Crystal & Symmetry & Case & Theory & Cell volume per atom [A^3/atom] \\
\hline
Li6S2Se & I4/mmm, no. 139 & -1.5% biaxial strain in the (001) plane & optB88-vdW & 15.8 \\
TlAsF6 (thallium(I) hexafluoroarsenate) & R-3, no. 148 & - & r2SCAN & 15.2 \\
Al2In2N2PAs & Pmm2, no. 25 & +1% biaxial strain in the (100) plane & PBEsol & 17.8 \\
Mg3Hf4Zr2 & P-1, no. 2 & - & AM05 & 22.2 \\
Au2AgSb2Sn & P-4m2, no. 115 & - & BEEF-vdW & 25.9 \\
Bi2Se5 & Fdd2, no. 43 & - & r2SCAN & 36.4 \\
ordered Mg0.25Zn0.75Te & P-43m, no. 215 & - & HISS & 29.7 \\
GaAlBAs3 & P3m1, no. 156 & at 2.5 GPa & WC & 19.3 \\